PdNiTi2 (Pmm2) by r2SCAN (remark: the magnetic order is undecided) => magnetization M 0.0 μB per atom
rock-salt YAs (Fm-3m) by PBEsol => theoretical band-gap energy 0.0 eV